Simulation summary

We ran transition-state theory on PBE0-D3(BJ) on the gas-phase reaction CoCp(cod) + H2 → CoH(cod) + CpH (cod: 1,5-cyclooctadiene) (remark: not checked against measurements; the products need a change of spin; oxidative addition wasn't searched) and found that its log10(k_obs/s⁻¹) under pseudo-first-order conditions, 100 Pa co-reactant, 200 °C is -18.1, its log10(k_obs/s⁻¹) under pseudo-first-order conditions, 100 Pa co-reactant, 300 °C is -14.2 and its log10(k_obs/s⁻¹) under pseudo-first-order conditions, 100 Pa co-reactant, 400 °C is -11.4.
When a surface Zn atom (bonded to 4 O; 1.9 Å below the adsorbate-free surface's top heavy atom) beside reacted TaCl5 (split into Cl4Ta (on In and O) and Cl (on Ga)) on non-crystalline InGaZnO4 carrying 6.9 OH per nm² of surface (coverage 0.86 per nm²) is calculated with PBEsol ΔSCF on r2SCAN+rVV10 geometries (remark: its lab check passed, but had no case like this; one small patch, and a learned potential made the glass; the surface is metastable, as it has a lower form; its calibration, in a metal, may not carry over; other products may be lower), the Zn 2p3/2 binding energy (referenced to the vacuum level of the adsorbate-free surface, calibrated to one measured line) is 1026.06 eV.
We ran B2GP-PLYP-D3(BJ)//ωB97X-D3(BJ) on the gas-phase dissociative ionization e⁻ + MgH(tBu) → Mg(tBu)⁺ + H + 2 e⁻ (remark: not checked against measurements) and found that its thermodynamic threshold (T = 0 K) is 8.90 eV.
We ran ωB97M-V//ωB97X-D3(BJ) on the gas-phase dissociation RuOF4⁺ → RuOF3 + F⁺ (remark: not checked against measurements) and found that its D(0 K) is 7.98 eV.
We ran a collision-limit estimate on PBE0-D3(BJ) on the gas-phase reaction AlH3(thf) → AlH3 + THF (thf: tetrahydrofuran) (remark: not checked against measurements) and found that its log10(k∞,max/s⁻¹) at 200 °C is 6.0, its log10(k∞,max/s⁻¹) at 300 °C is 8.0 and its log10(k∞,max/s⁻¹) at 400 °C is 9.3.
We ran transition-state theory with Eckart tunneling on ωB97M-V//ωB97X-D3(BJ) on the SiH2(CH3)(N(CH3)2) + AlH(CH3)2 product channel of the gas-phase SiH3N(CH3)2 + Al(CH3)3 reaction (remark: not checked against measurements) and found that its log₁₀ of the second-order rate constant (cm³ molecule⁻¹ s⁻¹) in the infinite-pressure limit at 100 °C is -24.1, its log₁₀ of the second-order rate constant (cm³ molecule⁻¹ s⁻¹) in the infinite-pressure limit at 200 °C is -22.3, its log₁₀ of the second-order rate constant (cm³ molecule⁻¹ s⁻¹) in the infinite-pressure limit at 300 °C is -21.2 and its log₁₀ of the second-order rate constant (cm³ molecule⁻¹ s⁻¹) in the infinite-pressure limit at 400 °C is -20.3.
When a Ti-on-Be substitution in α-beryllium oxide is calculated with r²SCAN, the distance between Ti and its nearest neighbor O in the +2 charge state is 1.79 Å, the Δr(Ti) from the lattice site, q = +2 is 0.13 Å, the distance between Ti and its nearest neighbor O in the +1 charge state is 1.84 Å, the Δr(Ti) from the lattice site, q = +1 is 0.22 Å, the distance between Ti and its nearest neighbor O in the 0 charge state is 1.95 Å and the Δr(Ti) from the lattice site, q = 0 is 0.19 Å.
When atomic C on F-precovered Ru(0001) (11.8 F/nm²) (1.02 nm² cell) is calculated with rev-vdW-DF2, the minimum adsorbate–surface C–Ru distance is 1.90 Å.